We ran HISS on a substitutional fluorine impurity (F_O) in amorphous InGaZnO4 prepared by melt quenching at 3 K/ps (parent site O, CN = 3: Zn (1.99 Å), In (2.03 Å), In (2.05 Å)) (remark: a learned potential made the glass; not checked against measurements; one site in one model; the ion has left its site, so it's more like an interstitial near a neutral vacancy) and found that its (1+/1-) thermodynamic transition level below the conduction band edge is -0.30 eV. We ran r2SCAN+rVV10 on a 5-atom Au cluster on α-cristobalite SiO2(101) with 4.9 single silanols per nm² (lowest form found, unreacted with the surface) (remark: this method missed its lab check) and found that its island binding energy per atom with respect to well-separated adatoms (> 0 if bound) is 1.65 eV, its formation energy per atom with respect to bulk metal is 1.62 eV, its binding energy per atom relative to free atoms (positive = bound) is 2.20 eV and its reaction energy for dissociation into adsorbed fragments of 3 and 2 atoms is 1.65 eV. When the surface reaction CHCHCHCHC_ads → CCHCHCHC_ads + H_ads on single-crystal Ru(10-15) is calculated with optB88-vdW//rev-vdW-DF2 (remark: not checked against measurements), the ΔE of reaction with adsorbates at infinite separation is -0.76 eV. We ran transition-state theory on HSE06-D3(BJ)//r2SCAN+rVV10 on the reaction Ge2H6(g) → GeH3* + GeH3* (dissociative adsorption; the two halves go to facing atoms of two dimer rows) at whichever two nearby dimer atoms give the lowest path (bare Si and bare Si) on bare Si(001)-2×1 surface (2.36 nm² slab cell) (remark: r2SCAN+rVV10 missed its lab check on barriers; a state with two lone dangling bonds may have a lower, spin-polarized form) and found that its log10(rate/s⁻¹) per free site from the gas at 1 Torr, 400 °C is 3.6, its log10(rate/s⁻¹) per free site from the gas at 1 Torr, 600 °C is 3.2, its log10(rate/s⁻¹) per free site from the gas at 1 Torr, 800 °C is 3.0, its log10(rate/s⁻¹) per free site from the gas at 1 Torr, 1000 °C is 2.9, its log10 of the rate constant in s⁻¹ from the adsorbed state at 400 °C is 8.2 and its log10 of the rate constant in s⁻¹ from the adsorbed state at 600 °C is 9.2. We ran rev-vdW-DF2 on the MoI3 adsorbate on Mo(321) (remark: this method missed its lab check on binding energies; a bond is so stretched that an adsorbate may be little more than its pieces; some starts fell apart, so it may be short-lived) and found that its harmonic ΔG_ads at 200 °C, 10 Pa is -6.84 eV, its harmonic ΔG_ads at 300 °C, 10 Pa is -6.55 eV and its harmonic ΔG_ads at 400 °C, 10 Pa is -6.26 eV. When the breaking of the Si–O bond by an aqueous F⁻ ion in a Si(OSiH3)2(NH2)-OSiH3 cluster representing silicon oxynitride (with 3 extra explicit water molecules and 1 M etchant, via an associative route) is calculated with ωB97M-V/SMD//B3LYP-D4 (remark: this method missed its lab check; in ωB97M-V/SMD it lies below a neighboring minimum, so is no barrier from that side), the ΔG‡(TS1) vs. separated reactants (Si–F formation, 25 °C) is 33.8 kJ mol⁻¹. When Ba on Hf's site in monoclinic HfO2 (P21/c) (net spin 1 μB at charge +1 and 0 μB at charge 0) is calculated with HISS (remark: the host also self-traps holes; such barriers missed their lab check, and real ones can be far lower), the classical hole-capture energy barrier from the crossing of the configuration-coordinate curves, initial charge 0 is 0.00 eV and the Marcus barrier for valence-band hole capture by the 0 charge state is 0.01 eV. When the gas-phase reaction Al(CH3CH2CH2CH2)(CH3)2 → AlH(CH3)2 + CH3CH2CHCH2 is calculated with ωB97M(2)//PBE0-D3(BJ) (remark: the same calculation in ωB97M-V missed its lab check on main-group barriers), the enthalpy of activation at 298 K for a single step is 122.5 kJ mol⁻¹.